Simulation summary

Calculations on the initial uptake of MoOF4 after the inhibitor aniline (100 Pa; a full layer wherever it stays) on clean (110) surface of molybdenum in comparison with amorphous SiO$_2$ bearing 4.1 OH per square nanometer (p$_{precursor}$ = 10 Pa) with transition-state theory on rev-vdW-DF2//r2SCAN+rVV10 (no better than guessing on published processes) (remark: this method missed its lab check on sticking probabilities; first steps on ideal surfaces, not a film's selectivity; one patch of a glass that a learned potential made; the limits are for a further step that takes 1 s or no time; the slab has a lower form; this approach missed its lab check on selectivity) yield a lower bound on log10 of the ratio of uptake rates, Mo(110) to SiO$_2$, at 250 °C of -7.2, a lower bound on log10 of the ratio of uptake rates, Mo(110) to SiO$_2$, at 400 °C of -6.8, a lower bound on log10 of the ratio of uptake rates, Mo(110) to SiO$_2$, at 550 °C of -5.4, an orders of magnitude by which uptake on Mo(110) is faster than on SiO$_2$ at 250 °C, upper limit of 0.7, an orders of magnitude by which uptake on Mo(110) is faster than on SiO$_2$ at 400 °C, upper limit of -2.1 and an orders of magnitude by which uptake on Mo(110) is faster than on SiO$_2$ at 550 °C, upper limit of -1.6.